Simulation summary

P GB diffusion in fcc Ir (along the Σ7 (321)[-111] symmetric tilt GB) / RPBE (remark: the same calculation in r2SCAN missed its lab check) / energy of the segregated solute minus that at its most stable site in bulk Ir -1.82 eV
HCOOH(ads) → CHOH(ads) + O(ads) on acetylacetonate-covered Rh(211) (1.7 ligands/nm²), 1.78 nm² cell, acac: acetylacetonate / optB88-vdW//rev-vdW-DF2 (remark: the same calculation in rev-vdW-DF2 missed its lab check on clean surfaces' barriers; the clean surface's cell may differ in width) / difference in gas-referenced transition-state energy between the covered and clean surfaces (covered − clean) 0.11 eV
Al1 Zr1 [Cmcm, orthorhombic], disorder due to antisite defects, S_LRO = 0.00, versus 1 for the ordered crystal and 0 for random site occupancy, static ions, orientational average / r2SCAN + Kubo-Greenwood on PBEsol geometries (remark: not checked against measurements; the lattice partly rebuilt itself on relaxing; a cell changed shape, which a film might not allow) / residual resistivity ρ_0 188 μΩ cm
the first intermediate in the aqueous cleavage of the Ti-O bond of Ti(OSiH3)2(OH)-OSiH3 (a cluster model of a silicate of Ti) by HF with H3O⁺, 3 further explicit waters, etchant at 1 mol/L, its parts already together, a path on which the metal first binds the new group; at this point: with the bond whole and a new group other than water on the metal / ωB97M-V/SMD//B3LYP-D4 / Wiberg index of the scissile Ti–O bond to the leaving group 0.56 / IAO charge on the central Ti atom 1.51 e / leaving O atom charge (IAO) -0.93 e / Ti-F Wiberg bond order (new bond) 0.71
fully passivated Si(100)-2×1 with one NH2 on each dimer atom along one side of the row and one H on each along the other, band of the symmetric C-H stretch of CH3 bonded to C (3 modes per cell) at the reacting site after the step N-H* + Hf(NEtMe)4 → N-Hf(NEtMe)3* + HNEtMe, 1.2 nm² surface cell / PBEsol (remark: the product may have lower forms) / intensity-weighted harmonic frequency ΣI_iω_i/ΣI_i 2939 1/cm
Si–O bond hydrolysis of Si(OH)3-OH in water, model with 4 extra explicit waters, reacting associatively in pure water / PBE0-D3(BJ)/SMD//B3LYP-D4 (remark: this method missed its lab check; the change with temperature is unreliable) / log10(k_Eyring/s⁻¹) per bond at 80 °C in pure water -1.1 / log10(k_Eyring/s⁻¹) per bond at 160 °C in pure water -0.5
4H-silicon carbide, defect pair of a fluorine dopant on a carbon site and a carbon-site vacancy, both on k sites of C, spin moment 0 μB in charge state +1 and 1 μB in charge state 0, metastable in charge state +1 / r2SCAN + one-dimensional multiphonon theory with HSE06 coupling (remark: one vibration describes it poorly; other routes probably dominate; such values missed their lab check badly, and real capture can be far faster) / direct multiphonon hole capture cross-section at 300 K, charge state 0 1.8e-20 cm²
(0001) face of beta-Si3N4 carrying 6.0 NH2 and 6.0 NH groups per square nanometer, etch step (*N)Si(OH)3 + H2O(g) → *NH + Si(OH)4(g) (H2O breaking the last Si-N back bond, with a neighbouring group of the surface as the proton's relay; once the site has reacted with 2 H2O), cell area 1.50 nm² / rev-vdW-DF2//r2SCAN+rVV10 (remark: r2SCAN+rVV10 missed its lab check on barriers; a lower path may exist) / reaction barrier measured from the adsorbed initial state 1.78 eV / transition state energy E_TS referenced to the free reactants 1.17 eV / energy barrier for the back reaction from the adsorbed product complex 2.27 eV
anatase titanium dioxide, cobalt dopant on a titanium site, charge +2, spin 3/2, about C1 symmetry, nucleus: O with 1 Co at 1.78 Å and 2 Ti at 2.20 to 2.38 Å, 1.78 Å from the atom with the most spin / r2SCAN on HSE06 geometries (remark: a lower, rearranged state exists) / ¹⁷O quadrupolar coupling constant C_Q -7.41 MHz / atomic spin population (Voronoi partitioning) 0.763 electrons
dissociation of adsorbed H2 into 2 adsorbed H on Ru(0001) precovered with 2.5 MeCp per nm², supercell area of 1.59 nm² / harmonic transition-state theory on optB88-vdW//rev-vdW-DF2 (remark: the same calculation in rev-vdW-DF2 missed its lab check on clean surfaces' barriers) / log10 of the reverse rate coefficient in s⁻¹ per surface site at 300 °C, for unit coverages of the reacting species 6.5 / log10 γ (reaction probability per gas-phase collision with the surface, no blocking by the layer, 300 °C) -0.1
SnF4 (001), ligand transfer F* + SiCl3(CH3) → Cl* + SiFCl2(CH3), which hands Cl to a top Sn atom (originally bonded to 6 F), 1.65 nm² supercell / RPBE//r2SCAN+rVV10 (remark: not checked against measurements) / energy of adsorption before the reaction step (negative if bound) 0.45 eV / reaction energy at infinite separation of both reactants and products -0.66 eV / ΔE from separated reactants to adsorbed products, prior to desorption -0.42 eV / desorption energy of the product molecule -0.23 eV
amorphous In-Ga-Zn oxide (In:Ga:Zn = 3:2:1), O atom (bonded to 1 In, 2 Ga and 1 Zn; 3.33 Å from the defect) at interstitial H (charge +1; as a hydroxyl; nearest metals Ga at 2.4 Å, Zn at 2.5 Å, Ga at 2.8 Å, Zn at 2.9 Å and Ga at 3.1 Å) / LAK on r2SCAN geometries (remark: such values missed their lab check; a learned potential made the glass) / NQCC C_Q for ¹⁷O -2.13 MHz
a-In–Ga–Zn–O with cation ratio In:Ga:Zn = 3:1:1, In atom (with a share of the trapped electrons; neighbours O at 2.17, 2.28, 2.36, 2.36 and 2.37 Å; nearest metal In at 2.85 Å; 2.47 Å from the defect) at interstitial H (charge -1; as a hydroxyl; nearest metals Zn at 2.3 Å, In at 2.5 Å, Zn at 2.5 Å, In at 2.7 Å and In at 3.0 Å) / r²SCAN (remark: such values missed their lab check, which had only other elements; a learned potential made the glass; metals trap two of the electrons, and in HSE06 such forms are almost never as stable as charge +1) / ¹¹⁵In C_Q -186 MHz / quadrupolar asymmetry parameter η_Q 0.61
elementary step AlH(CH3)2* → AlH(CH3)* + CH3* on Al3Sc(111) (Al/Sc termination) precovered with 8.6 Br per nm², supercell area of 1.16 nm² / harmonic transition-state theory on RPBE//rev-vdW-DF2 (remark: an adsorbed state may be short-lived; no saddle, and the path may rise further) / log10 of the reverse rate coefficient in s⁻¹ per surface site at 300 °C, for unit coverages of the reacting species 13.1
amorphous In-Ga-O with In:Ga = 3:1, O atom (neighbours In at 2.05 Å (which has 5 O), In at 2.08 Å (5 O), In at 2.12 Å (6 O)), undefected host, quenched structure no. 5, broadening width 1 eV, energies corrected to reproduce the experimental peak in ZnO / r2SCAN with a full core hole (remark: such values missed their lab check; a learned potential made the glass) / leading-edge position of the O K-edge XAS at σ_abs = 0.25 Mb 531.61 eV / intensity-weighted mean energy of the O K-edge absorption (528–548 eV) 538.32 eV / oxygen K-edge absorption peak energy (1st of 4 peaks) 533.6 eV / O K-edge XAS peak position (peak 2 of 4) 536.2 eV / energy of the 3rd of 4 peaks in the O K-edge XAS spectrum 540.6 eV / photon energy of the 4th of 4 absorption maxima at the oxygen K edge 543.4 eV
hydroxylated wurtzite ZnO(0001), with 5.6 bridging OH per nm², ordered monolayer of the aminosilane C16H37NSi (O-H* + R-SiMe2(NMe2) → O-SiMe2R* + HNMe2, R = dodecyl), molecules packed at 2.77 per nm², 1 to a cell / r2SCAN+rVV10 on rev-vdW-DF2 geometries (remark: this kind of calculation missed its lab check; the polar slab has an unscreened field; such changes were mostly too negative) / vacuum level shift ΔE_vac on coating, excluding band bending 0.83 eV
OH- and H-passivated Ge(100)-2×1 (one of each per dimer, OH lining one side of the row and H the other), Cl atom (no bond to the surface; accepting an H bond from O) of reacted Cl2 (split into Cl (on Ge) and Cl (with no bond to the surface)), adsorbed at an areal density of 0.78/nm² / HSE06 ΔSCF on r2SCAN+rVV10 geometries (remark: not checked against measurements; other products may be lower) / Cl 2p3/2 binding energy minus that of Cl bonded to Cl in gaseous Cl2 -6.15 eV
gaseous V(SiMe3)Cl3⁺, triplet, rearranged, cation of: trichloro(trimethylsilyl)vanadium / ωB97X-D3(BJ) / V–Si separation 3.086 Å / d_min(V–Cl) 2.129 Å
Ti(OiPr)4 adsorbed on hydroxylated bixbyite In2O3(111), with 3.4 bridging OH per nm², non-dissociative adsorption, θ = 0.56 nm⁻² / r2SCAN+rVV10 / shortest O-In bond length between adsorbate and surface 2.35 Å / shortest Ti-O bond length between adsorbate and surface 2.00 Å / largest-magnitude change in Ti-O bond length on adsorption (signed) 0.102 Å / largest-magnitude change in C-O bond length on adsorption (signed) 0.022 Å
SnSSe(Se-Sn-S)/SnSe2 in AbC AbC stacking, SnSSe on top and its atoms listed from the bottom, bottom-up stacking notation, uppercase anions, strained into a commensurate 1×1 cell / rev-vdW-DF2 (remark: not checked against measurements; sensitive to the choice of valence shells) / d_int (distance between the layers' facing atomic planes) 2.951 Å
TiN [Fm-3m], randomly placed Cu atoms on Ti sites, 2.9 per 100 lattice sites, or 6% of the Ti sites / PBEsol / typical nearest-neighbor distance d(Cu–Cu) 4.34 Å / typical interatomic distance from copper to the closest titanium atom 2.84 Å / typical interatomic distance from copper to the closest nitrogen atom 2.08 Å / typical nearest-neighbor distance d(Ti–Ti) 2.94 Å / typical interatomic distance from titanium to the closest nitrogen atom 2.08 Å / typical nearest-neighbor distance d(N–N) 2.93 Å
dissociation of adsorbed RuCl2 into adsorbed RuCl and Cl on the Al/Ru-terminated RuAl(110) surface / harmonic transition-state theory on RPBE//rev-vdW-DF2 (remark: the barrier may be too low, as DFT didn't follow the whole path) / log10 k_f(200 °C) in s⁻¹ 8.3 / log10 k_f(300 °C) in s⁻¹ 9.0 / log10 k_f(400 °C) in s⁻¹ 9.5 / log10 of the reverse rate coefficient in s⁻¹ per surface site at 300 °C, for unit coverages of the reacting species 5.5
SiHCl3 adsorbed on the PF3-precovered Si-terminated Mo3Si(110) surface (3.7 PF3/nm²), supercell area of 1.35 nm² / optB88-vdW//rev-vdW-DF2 (remark: the same calculation in rev-vdW-DF2 missed its lab check on clean surfaces; it binds differently on the clean surface) / adsorption energy difference from the bare surface (positive if weaker) -0.17 eV
Zr(CH3O)(CH3) at Al-terminated ZrAl3(110) (D0₂₃ phase) / rev-vdW-DF2 / minimum adsorbate–surface Zr–Al distance 2.82 Å / minimum adsorbate–surface C–Al distance 2.21 Å / intramolecular Zr–C bond length of the adsorbed species 2.34 Å / intramolecular Zr–O bond length of the adsorbed species 1.93 Å / intramolecular C–O bond length of the adsorbed species 1.41 Å
aqueous cleavage of the Si-O bond of Si(CH3)2-O in the ring Si(CH3)2O(SiH2O) (a cluster model of a low-k organosilicate) by acid hydrolysis with H3O⁺, associative pathway, 3 additional explicit waters, etchant concentration 1 mol/L / B3LYP-D4/C-PCM (remark: this method missed its lab check; probably too high, as the hydronium must stay beside the bond) / free-energy increase ΔG at 25 °C between the two states identified by ωB97M-V as setting the barrier 47.7 kJ/mol
β-gallium(III) oxide, defect pair of a lithium dopant on a gallium site and a titanium dopant on a gallium site, minimum-energy configuration at every charge state / DD-r2SCAN (remark: its two charges lie on unlike sites or axes; not checked against measurements) / (0/−) charge transition level above the VBM 1.96 eV / pressure coefficient of the (0/-1) charge transition level with respect to the valence band edge 5 meV/GPa / d(E_C − E_T)/dp, 0/-1 level 40 meV/GPa
clean c-TaN(100) with a distorted structure, surface Ta atom (bonded to 5 N, and to O of the adsorbate; 0.4 Å below the adsorbate-free surface's top heavy atom) beside intact adsorbed OH, adsorbed at an areal density of 0.65/nm² / RPBE ΔSCF on r2SCAN+rVV10 geometries (remark: its lab check passed, but had no case like this; the thin slab distorts; the surface is metastable, as it has a lower form; the slab is probably too thin, so it may be 0.4 eV off) / Ta 4f7/2 BE shift from the substrate signal 0.19 eV
interstitial H near the interface of HfO2/SiO2 on Si0.75Ge0.25(001) strained to Si, 0.6 Å into the Si0.75Ge0.25 from interface 1, the upper (001) face of Si0.75Ge0.25 against SiO2, bonded to 2 Si at charge +1, bonded to 1 Si at charge -1 / r²SCAN (remark: one site in one model; its rebonding leaves an atom further out short of a bond; the same calculation in HSE06 missed its lab check) / +1/-1 CTL relative to the Si0.75Ge0.25 VBM 0.26 eV
gaseous W(CO)5(OH2), name: aquapentacarbonyltungsten / G0W0@ωB97X-D3(BJ)//ωB97X-D3(BJ) (remark: not checked against measurements) / BE of occupied level 7 (levels counted from the highest, degeneracies grouped) 15.6 eV / BE of occupied level 8 (levels counted from the highest, degeneracies grouped) 16.3 eV / BE of occupied level 9 (levels counted from the highest, degeneracies grouped) 17.0 eV / BE of occupied level 10 (levels counted from the highest, degeneracies grouped) 17.8 eV / BE of occupied level 11 (levels counted from the highest, degeneracies grouped) 18.5 eV / BE of occupied level 12 (levels counted from the highest, degeneracies grouped) 19.0 eV
GeSe with an amorphous structure, reaction Ge-Ge + H2 → Ge-H + H-Ge of one molecule with one Ge-Ge bond, single reaction site chosen for low E_TS, 2.65 Å bond, first shell of attacked Ge: 2 Se and 2 Ge, of leaving Ge: 2 Se and 2 Ge, θ at the leaving atom = 92°, 114° and 116° relative to the bond / rev-vdW-DF2 on r2SCAN+rVV10 geometries (remark: the same calculation in r2SCAN+rVV10 missed its lab check on reaction energies; a learned potential made the glass) / overall reaction energy from the free gas molecule and guest-free glass to the product (negative if downhill) 1.01 eV
diffusion of the pair of substitutional Mg and a vacancy on Si sites along the (112)[1-10] symmetric tilt grain boundary in C11b MoSi2 / PBEsol (remark: not checked against measurements) / ΔE_seg (reference: same defect in bulk MoSi2, negative = segregation favored) -2.44 eV
GaAl3P4 [P-43m], W on Ga's site, an ordered alloy / r2SCAN with HSE06 band edges (remark: spin-orbit coupling matters here, and is left out; less sure for a partly filled d or f shell) / (+/0) charge transition level above the VBM 1.61 eV / (+/0) charge transition level below the CBM 0.70 eV / (0/−) charge transition level above the VBM 2.16 eV / (0/−) charge transition level below the CBM 0.14 eV